Computed values

compound & symmetry & theory & theoretical density [g/cm^3] & formation energy ΔE$_{cp}$ relative to the most competing phases [meV atom⁻¹] & cohesive energy E$_{c}$ [eV atom⁻¹] & D(E$_{F}$) [per eV per atom] \\
\hline
Ti5GeC2N2 & R-3m & r²SCAN & 5.42 & 32 & 6.52 & 0.36 \\